Simulation summary

reactant complex of the gas-phase oxidative addition Ru(tmm)(CO)2 + PH3 → RuH(PH2)(tmm)(CO)2, singlet; tmm: trimethylenemethane | ωB97X-D3(BJ) | length of the P–H bond that is cleaved in the reaction: 1.41 Å | P-H Mayer bond order (bond broken by the reaction): 0.94 | distance between the Ru and P atoms that become bonded in the reaction: 2.28 Å | Ru–P Mayer BO (bond made in the reaction): 0.82 | distance between the Ru and H atoms that become bonded in the reaction: 3.18 Å | Ru–H Mayer BO (bond made in the reaction): 0.00